Simulation summary

HSE12s run on MoGeO2 in R-3m, uniaxial [11-20] strain of -2% (remark: doubtful) finished: density of states within about 0.2 eV of the Fermi level = 0.279 states/eV per atom
DFT-r2SCAN run on Ca3RhC4 in C2/m finished: volume = 16.0 Å³ per atom
HSE06+BSE run on SrCaTe2 in R3m finished: refractive index at 589 nm with excitons = 2.854
DFT-r2SCAN run on LaRh2B2C in I4/mmm finished: volume = 13.0 Å³ per atom